Computed values

V_O with added N near the a-HfO2/a-InGaZn4O7 interface, 0.2 Å from interface 1 on the amorphous HfO2 side
functional: r2SCAN
remark: one site in one model; the defect moves or rebonds away from this site; a lower structure may be missing; the passivant doesn't stay bonded at the defect; a nearby site is lower; a lower state of another sort isn't counted; includes a wider rearrangement of the stack; not checked against measurements
E_bind of N (isolated-atom reference, positive = stable against loss of the atom), EF at the amorphous InGaZn4O7 VBM: 4.75 eV
dissociation energy for release of a free N atom, EF at midgap of a-InGaZn4O7: 2.77 eV

oxygen vacancy with an added nitrogen atom near the interface of Al2O3 deposited on GaN(0001), 0.8 Å into amorphous Al2O3 from interface 1 (Ga face, (0001), of GaN)
functional: HISS
remark: one site in one model; not checked against measurements
dissociation energy for release of a free N atom, defect charge q = +1 in both initial and final states: 4.03 eV
dissociation energy for release of a free N atom, defect charge q = 0 in both initial and final states: 5.21 eV
N removal energy referenced to the free atom at EF = Ev + Eg of GaN (positive if bound): 7.41 eV

N-decorated V_O near the interface of amorphous Al2O3 on ZnO(11-20), 0.5 Å from interface 1 on the amorphous Al2O3 side
functional: HISS
remark: one site in one model; a lower structure may be missing; not checked against measurements
N removal energy referenced to the free atom at EF = Ev + Eg of ZnO (positive if bound): 5.31 eV

an O vacancy with added N near the interface of SiO2 on Si(001) (model 3), 0.3 Å into the Si from interface 1
functional: HISS
remark: one site in one model; includes a wider rearrangement of the stack; its depth differs with its charge; not checked against measurements
N detachment energy to a free atom (electron chemical potential at the Si valence band top, positive if bound): 6.44 eV
binding energy Eb with respect to a free N atom (EF at Si mid-gap, Eb > 0 if bound): 5.73 eV

As vacancy with added N near the Al2O3/Ga-terminated GaAs(001) interface, 1.7 Å into the GaAs from interface 1, its upper cation-terminated (001) face against Al2O3
functional: r2SCAN
remark: one site in one model; the defect moves or rebonds away from this site; includes a wider rearrangement of the stack; a lower state of another sort isn't counted; not checked against measurements
E_bind(N) (relative to the isolated atom, εF at the VBM of GaAs, positive if exothermic): 5.19 eV
binding energy with respect to free atomic nitrogen for a mid-gap Fermi level in GaAs (positive means favourable): 5.62 eV

V_O + N near the interface of amorphous HfO2 on single-layer MoS2, 1.1 Å from interface 1 on the amorphous HfO2 side
functional: r2SCAN+rVV10
remark: one site in one model; the defect moves or rebonds away from this site; a lower structure may be missing; not checked against measurements
dissociation energy for release of a free N atom, defect charge q = +2 in both initial and final states: 1.88 eV
N binding energy vs. the free atom, positive when bound, EF at the 1L-MoS2 VBM: 2.05 eV
ΔEb (positive if bound) vs. a free N atom, EF = (E_VBM + E_CBM)/2 of monolayer MoS2: 2.59 eV
Eb relative to an isolated N atom (positive if bound), EF at the conduction-band minimum of monolayer MoS2: 3.57 eV

an O vacancy with added N near the interface of orthorhombic HfO2(100) on amorphous SiO2, 0.7 Å into the orthorhombic HfO2 from interface 1
functional: HISS
remark: one site in one model; a lower state of another sort isn't counted; not checked against measurements
dissociation energy for release of a free N atom, defect charge q = +2 in both initial and final states: 1.85 eV
binding energy (positive if bound) relative to a free N atom (Fermi level at mid-gap of orthorhombic HfO2): 2.34 eV